The point defect O_i in monoclinic ordered Sc0.125Al0.875N in Cm (chemically ordered alloy) was studied in hybrid DFT (HSE06) (remark: a lower state may be missing; a charge may not be stable; the carriers may be the host's own; this method missed its lab check), where its maximum stable charge state equals 2 e.

Within rev-vdW-DF2//r2SCAN+rVV10, the reaction N-H* + SiH2I2 → N-SiH2I* + HI on amorphous Si3N4 with 4.3 NH2 and 4.3 NH per nm² (1.16 nm² cell) (remark: r2SCAN+rVV10 missed its lab check on barriers; its edge-sharing tetrahedra may be unusually reactive; one patch of a glass that a learned potential made; the slab has a lower form) is found to have a TS energy relative to separated reactants of -0.53 eV.

Within r2SCAN + Boltzmann transport with a constant mean free path, hexagonal intermetallic HfPtAl in P-62c (DFT-r2SCAN optimised crystal structure) (remark: this method missed its lab check; so anisotropic that a polycrystal's value can lie far from the mean) is found to have an apparent carrier conc. n_Hall at 295 K (from magnitude of avg. R_H) of 0.654 ×10²² cm⁻³ and a Hall mobility per nm of mean free path at 295 K of 3.36 cm2/V·s.

P on Si's site next to a vacancy of C in 4H-SiC in P63mc (4H polytype, charge 0, spin 1/2, on the quasi-cubic site of C and the quasi-cubic site of Si, about Cs symmetry, nucleus: Si with 3 C at 1.89 Å, with the most spin) was studied in DD-PBE0 on HSE06 geometries, where its Voronoi spin population of the atom equals 0.379 electrons.

Within ωB97M(2) with measured sublimation enthalpies and rev-vdW-DF2's formation energy of the solid, the reaction 1/2 [Al(N(CH3)2)3]2(g) + RhCp(CO)2(g) → RhAl(s) + CpH(g) + 3 CH3NCH2(g) + 2 CO(g) + H2(g) (remark: the same calculation in ωB97M-V missed its lab check) is found to have a heat of reaction at 298 K (ΔH) of 4.13 eV.

Within hybrid DFT (HSE06), Sr on Al's site in zinc-blende AlAs in F-43m (remark: not converged with the cell's size; not checked against measurements) is found to have a (+1/0) charge transition level above the VBM of 0.42 eV and a (+1/0) charge transition level below the CBM of 1.67 eV.

Within DFT (r2SCAN), Si on As's site in CuAu-ordered GaAlAs2 in P-4m2 (an ordered alloy) is found to have a Bader charge of the Si atom in charge state 0 of -1.25 e and a Bader charge of the Si atom in charge state -1 of -1.28 e.

RhCl(CO)2 adsorbed on Rh(111) precovered with 9.9 O per nm² (1.01 nm² cell) was studied in rev-vdW-DF2 (remark: the layer rearranges into a higher form than its reference, and a lower one may exist; the search may have missed a lower arrangement of the layer), where its Bader net charge Q_ads equals 0.28 e, its work-function difference between the surface with and without the adsorbate equals -0.68 eV and its largest harmonic frequency of the adsorbed species equals 2079 1/cm.

a bilayer of PtSSe (S-Pt-Se from the bottom) on H-MoTe2 in AbA CbA stacking (atomic planes listed from the bottom, A/B/C for anions, layers strained to share one in-plane unit cell) was studied in r2SCAN+rVV10 (remark: not checked against measurements), where its VBM energy at K with the top-side vacuum level set to zero equals -4.783 eV, its wavefunction weight on layer 1 from the bottom at the valence band edge E_v equals 98 %, its wavefunction weight on layer 2 from the bottom at the valence band edge E_v equals 2 %, its conduction band minimum at 0.77 of the way along Γ–K relative to the top vacuum level equals -4.173 eV, its layer 1 contribution to the CBM (layers counted from the bottom) equals 8 % and its layer 2 contribution to the CBM (layers counted from the bottom) equals 92 %.

SnO2 (P42/mnm) heavily doped with Mo to 1.7×10²¹ cm⁻³ (6.25% substitution of Sn) (neutral dopants in a periodic supercell, undoped r2SCAN lattice parameters, without SOC) was studied in DFT (r2SCAN) (remark: not checked against measurements; dopant states pin the Fermi level, so the carrier count is an estimate), where its VBM shift upon doping, with host-core alignment equals -0.003 eV, its spectral weight retained by the valence band edge equals 100 %, its projection of the VBM state onto Mo equals 0.0 %, its VB edge exchange splitting (minority spin minus majority spin) equals 0.009 eV, its ΔE_CBM (doped minus undoped, host cores aligned) equals 0.223 eV and its Bloch spectral weight of the CB edge equals 93 %.

Within ωB97M-V//ωB97X-D3(BJ), O loss from YO(OH)⁺ to give Y(OH)⁺ in the gas phase (remark: not checked against measurements) is found to have an E_diss at 0 K of 4.21 eV.

Within r2SCAN+rVV10, initially bare Al(110), after adsorbing 8.9 I per nm² (0.90 nm² cell) (remark: a rebuilt layer, which a real surface needn't reach) is found to have a N_broken (back bonds, per cell) of 7.

Within RPBE on rescaled rev-vdW-DF2 geometries, substitutional Zn at a site 1.2 Å below the Cu(110) surface (remark: the same calculation in rev-vdW-DF2 missed its lab check on pure metals) is found to have an E_sub (Zn replacing Cu, solid Zn and Cu as references) of -0.28 eV and a ΔE_seg (this site minus the equivalent site at 3.7 Å depth) of -0.07 eV.

a free-standing (011) film of 8 cation layers cut from polar orthorhombic (Pca21) ZrO2 (polar axis c, in-plane lattice relaxed, with areas as cut, with 1 × (OH⁻ added on the positive face and H⁺ added on the negative face) per 38 Å² cell) was studied in r2SCAN+rVV10 (remark: not checked against measurements; sensitive to the arrangement of H; the k-mesh can miss a band edge), where its ionisation energy of the positively polarised face equals 7.05 eV, its ionisation energy I of the surface with negative bound charge equals 6.20 eV, its χ (P⁺ surface) equals 2.91 eV, its electron affinity (negative polarization face) equals 2.06 eV and its calculated electronic band gap (counting any surface states) equals 4.14 eV.

Within r2SCAN+rVV10, bis(1-dimethylamino-2-methyl-2-propoxo)nickel adsorbed on hydroxylated α-Al2O3(0001), with 15.3 bridging OH per nm² (0.73 intact molecules per nm²) (remark: not checked against measurements) is found to have an E_ads (negative for stable adsorption) of -1.24 eV.

Within ωB97X-D3(BJ), the gas-phase reaction HfCpCl3 + Si(OOH)(OSiH3)3 → Hf(OOSi(OSiH3)3)CpCl2 + HCl (second reactant: a molecular model of a hydroperoxide; surface modeled: silica) is found to have a length of the new hydrogen–chlorine bond in the second reaction product of 1.28 angstrom and a Mayer bond order (MBO) of the newly formed H–Cl bond in the second product of 0.99.

the Pd–Os pair (neutral atoms, isolated) (ΔE = E_pair − ΣE_atom, lowest electronic state identified) was studied in scalar-relativistic CCSD(T) (remark: not checked against measurements; lacks spin-orbit coupling, which matters here), where its V(r = 1.1 Å) equals 152.1 eV, its V(r = 1.2 Å) equals 93.48 eV, its V(r = 1.3 Å) equals 57.43 eV, its V(r = 1.4 Å) equals 35.31 eV, its V(r = 1.5 Å) equals 21.70 eV and its V(r = 1.6 Å) equals 13.02 eV.

the gas-phase dissociation Ta(NtBu)(NH2)2 → Ta(NtBu)(NH2) + NH2 was studied in B2GP-PLYP-D3(BJ)//ωB97X-D3(BJ) (remark: not checked against measurements; spin-contaminated), where its D_0 equals 4.57 eV.

F_O in amorphous In-Ga-Zn-O (In:Ga:Zn = 2:1:3) (O site with bond lengths of 1.94, 1.97 Å (O–Zn) and 2.12, 2.27 Å (O–In) before defect formation, ε_F at the CBM, μ = ½E(F2) and ½E(O2)) was studied in DD-PBE0 (remark: a learned potential made the glass; not checked against measurements; one site in one model; the ion has left its site, so it's more like an interstitial near a neutral vacancy), where its E_f (q = -1) equals -0.22 eV.

Within r2SCAN+rVV10, Cl2(ads) on surface-fluorinated wurtzite-structure ZnO(10-10) with 11.9 F per 100 Å² (0.75 intact molecules per nm²) (remark: the surface is metastable, as it has a lower form) is found to have a shortest Cl(adsorbate)-Zn(surface) bond length of 2.83 angstrom and a largest Δd(Cl-Cl) on adsorption of 0.009 angstrom.

Within PBEsol on rescaled r2SCAN geometries, an unsupported (111) film with a thickness of 1.84 nm, made of cubic cobalt silicide (CoSi2) in Fm-3m (18 atomic layers, Si termination top and bottom, bulk-truncated d_12(Si–Co) = 0.77 Å, ordered F adatoms (8.2 nm⁻²) on the top face only, 300 K, I ∥ [10-1]) (remark: not checked against measurements; partly reconstructed from the ideal cut) is found to have a width-normalised Sharvin conductance G_Sh/W of 17.1 G₀/nm, a ballistic Landauer conductance per cross-sectional area G/A of 0.720 ×10¹⁵ S/m², a ballistic conductance per unit area relative to bulk of 0.896, a conductivity relative to bulk at the same constant relaxation time of 0.759 and a fraction of the adsorbate-free film's ballistic conductance along the same lattice direction of 0.887.

electron-impact dissociative attachment of IrH2Cl2 gas forming IrHCl2 and H⁻ was studied in PBE0-D3(BJ)//ωB97X-D3(BJ) (remark: not checked against measurements), where its thermochemical threshold at 0 K equals 2.10 eV.

Si on Sn's site in rutile SnO2 in P42/mnm (charge +1, spin 1/2, about C2v symmetry, nucleus: Sn with 6 O at 2.06 to 2.11 Å, 4.85 Å from the atom with the most spin) was studied in hybrid DFT (HSE06) (remark: the isotropic part lacks core polarization), where its ¹¹⁹Sn isotropic hyperfine parameter equals 8.08 MHz and its axial hyperfine parameter b(¹¹⁹Sn) in A∥ = a + 2b equals 0.36 MHz.

Within PBE0-D3(BJ)//ωB97X-D3(BJ), the gas-phase oxidative addition IrCl(CO)2 + H2 → IrH2Cl(CO)2 (remark: the same calculation in ωB97M-V missed its lab check on activation energies) is found to have an enthalpy of the singlet transition state for step 2 of 2 relative to the separated reactants at 298 K of -27.4 kJ/mol.

Mo(NH)(CO)3 adsorbed on Mo/N-terminated β-Mo2N(001) was studied in r2SCAN+rVV10//rev-vdW-DF2 (remark: the same calculation in rev-vdW-DF2 missed its lab check), where its E_f [Mo(s)/CH4(g)/H2O(g)/NH3(g)/H2(g) references] equals 3.49 eV.

Within DFT (r2SCAN), the point defect Se_Ge in Ge (experimental lattice constants, q = +2) is found to have a mean Bader charge on 4 Ge atoms at 2.6 Å from the defect centre of 0.17 e and a mean Bader charge on 12 Ge atoms at 4.0 Å from the defect centre of 0.00 e.

Within transition-state theory on r2SCAN+rVV10, the reaction Mo(CO)5* + H2 → Mo(CO)5(H2) (which leaves the surface) on TiN(111), with a full layer of O in the places of the next N, and H on one O in three, carrying the product of Mo(CO)6 → Mo(CO)5* + CO (supercell area 0.93 nm², p_gas = 10 Pa) (remark: not checked against measurements; a structure isn't fully relaxed; the precursor's own reaction is doubtful) is found to have a log10 of the site-normalized net reaction rate in s⁻¹ at 150 °C, with competing channels neglected of -6.2, a log10 of the site-normalized net reaction rate in s⁻¹ at 250 °C, with competing channels neglected of -4.2, a log10 of the site-normalized net reaction rate in s⁻¹ at 350 °C, with competing channels neglected of -2.9 and a log10 of the site-normalized net reaction rate in s⁻¹ at 450 °C, with competing channels neglected of -1.9.

Within binary-encounter-Bethe (BEB) theory on Hartree-Fock orbitals with an ωB97M-V threshold, gaseous Al(tBu)2 (name: bis(tert-butyl)aluminium) (remark: not checked against measurements) is found to have an electron-impact total ionization cross section (TICS) at 50 eV of 24.0 Å², an electron-impact total ionization cross section (TICS) at 70 eV of 25.1 Å², an electron-impact total ionization cross section (TICS) at 100 eV of 24.1 Å², an electron-impact total ionization cross section (TICS) at 200 eV of 18.7 Å², an electron-impact total ionization cross section (TICS) at 500 eV of 10.8 Å² and an electron-impact total ionization cross section (TICS) at 1000 eV of 6.50 Å².

Si-Si scission by H2O(l) (Si model cluster: SiH2(OH)-SiH2SiH3) (direct reaction in pure water with 3 more waters included explicitly, no intermediate adduct) was studied in DLPNO-CCSD(T)/CBS//B3LYP-D4 plus ωB97M-V/SMD solvation (remark: this method missed its lab check), where its ΔG‡ at 25 °C (maximum rise in G from the reactants or any prior minimum) equals 105.9 kJ/mol and its common logarithm of the transition-state theory (TST) rate per bond per second in pure water at 25 °C equals -5.8.

The reaction MoO2Cl2 → MoOCl2* + O* at a full inhibitor layer of pyridine (bound by pyridine → C5H4N* + ½ H2; 4.7 per nm²), less one molecule per cell, on clean tungsten (110) surface (1.48 nm² periodic slab model) was studied in r2SCAN+rVV10 (remark: not checked against measurements; the inhibitors move aside, over an unknown barrier), where its final-state energy with products adsorbed, relative to reactants at infinite separation equals -4.85 eV.

Within hybrid DFT (HSE06), an O vacancy decorated with 2 F atoms close to the a-Al2O3/bixbyite-In2O3(001) interface (a-Al2O3 side of interface 1, d = 5.2 Å) (remark: one site in one model; a nearby site is lower; a lower state of another sort isn't counted; a lower structure may be missing; not checked against measurements) is found to have a binding energy (positive if bound) relative to 2 free F atoms (Fermi level at the VBM of bixbyite In2O3) of 5.25 eV and a binding energy (positive if bound) relative to 2 free F atoms (Fermi level at mid-gap of bixbyite In2O3) of 7.85 eV.

atomic H adsorbed on GaN(0001), with H on three in four of the top Ga atoms (surface coverage 0.95 /nm²) was studied in r2SCAN+rVV10 (remark: the slab has an unscreened polarization field; at best metastable, as a reacted form is lower in r2SCAN+rVV10; a bond of the surface opens), where its shortest H(adsorbate)-N(surface) bond length equals 1.03 angstrom.